We ran r2SCAN meta-GGA on an ordered substitutional alloy with Ag occupying 1/16 of the Cu sites in copper (Cu) (Fm$\bar{3}$m) (Cu$_{15}$Ag (neutral, Im-3m), loaded in tension along [110] with the transverse and shear stresses relaxed) (remark: not checked against measurements; earlier instabilities weren't tested) and found that its ideal tensile strength (first peak of the true stress) is 4.79 GPa, its engineering tensile strain at the peak stress is 7.5 % and its change in the ideal tensile strength from the pure host's is -11.9 %.